DFT results

At the r²SCAN on HSE06 geometries level, a C–Mg defect pair (C_B–Mg_B) in c-boron nitride (charge -1, spin 1/2, about C1 symmetry, nucleus: B with 4 N at 1.54 to 1.59 Å, 2.55 Å from the atom with the most spin) (remark: this charge is never the stable one; in a test radical the isotropic part was over 25% off the all-electron value) shows an a_iso(¹¹B) of 13.7 MHz and a b(¹¹B) (A∥ = a + 2b) of 1.95 MHz.